Calculated properties

BiInRb2Br4Cl2 (P1, no. 1) by PET-MAD-S 1.6 (machine-learned potential) → shear modulus (VRH average) 4.56 GPa, Young's modulus (Voigt–Reuss–Hill average) 12.16 GPa, ω_max(Γ) of the simulation cell 216.9 1/cm, energy relative to the composition-weighted average of Rb2InBiCl6 and Rb2InBiBr6 in their R3 forms 0.356 meV atom⁻¹, Hill-averaged Poisson ratio 0.335, longitudinal sound speed in the polycrystalline material 2.172 km/s
HfSiP2 (Pm, no. 6) by PET-OMAD-S (machine-learned potential) → shear modulus (VRH average) 79.70 GPa, Young's modulus (Voigt–Reuss–Hill average) 196.9 GPa, Hill-averaged Poisson ratio 0.235, longitudinal sound speed in the polycrystalline material 5.773 km/s, transverse sound velocity vt of the polycrystalline aggregate 3.397 km/s, θD from elastic constants 443.5 K
NaAlAsH (P63mc), +2% uniaxial strain along [11-20] by HSE → theoretical min. direct gap 3.210 eV
MoK2OF5 (I4mm, no. 107) by WC → net magnetic moment μ 0.11 Bohr magnetons per atom
Hg3Pt2Sr (P6/mmm, no. 191), strained +2.25% in shear between [0001] and [11-20] by HSE → lowest ω_opt(Γ) (< 0 if imaginary) 28.55 1/cm
BeHg3S4 (I-42m), -0.5% biaxial strain in the (001) plane by PET-OMAD-S (machine-learned potential) → lowest ω_opt(Γ) (< 0 if imaginary) 32.44 1/cm
Ga3Cu2 (P-3m1, no. 164), +2.25% axial strain in the [0001] direction by LDA (VWN) → theoretical band gap 0.00 eV
CdMg5S2Se2Te2 (P1, no. 1) by GGA-PBEsol → heat of formation -1.03 eV atom⁻¹
Hf2GePtS8 (C2/m, no. 12) by MACE-MPA-0 (machine-learned potential) → bulk modulus B0 49 GPa
TiSe (P63/mmc, no. 194), -1% axial strain in the [0001] direction by GGA-PBEsol → lowest ω_opt(Γ) (< 0 if imaginary) 177.1 1/cm
BiGa2Rh4Ta4Sb (I-4, no. 82) by r²SCAN (remark: without LO-TO splitting) → highest Γ-point phonon frequency 240 1/cm
WAlInO6 (P-31c, no. 163), biaxially strained by +3% in the (0001) plane by r²SCAN → volume 11.3 Å3/atom